Computed values

Within DFT-r2SCAN, Sm2BiO2 in I4/mmm is found to have a bulk modulus of 73 GPa.
Within DFT-r2SCAN, Mg15Ga in P-6m2 is found to have a states at the Fermi level of 0.36 per eV per atom.
Within DFT-r2SCAN, hexagonal MoCoP2 in P63/mmc is found to have an interband ε2 (0.5 eV) of 2.2, an interband ε2 (0.75 eV) of 10, an interband ε2 (1 eV) of 21, an interband ε2 (1.25 eV) of 21, an interband ε2 (1.5 eV) of 25 and an interband ε2 (2 eV) of 19.
Dy3Sc2S7 in C2/m was studied in DFT-r2SCAN, where its absorption of a small sphere in water (400 to 700 nm) equals 1.7 μm²/μm³ and its absorption of a small sphere in water (700 to 1350 nm) equals 8.7 μm²/μm³.